Computed values

formula  space group  system  functional  average bond length change upon relaxation from the ideal cut [%]  maximum wire width measured from nucleus to nucleus [Å]
Ni2Al3  P-3m1  free-standing 1.15 nm diameter [2-1-10] nanowire, 31 atoms per repeat, as Al19Ni12  r²SCAN  -0.8  11.0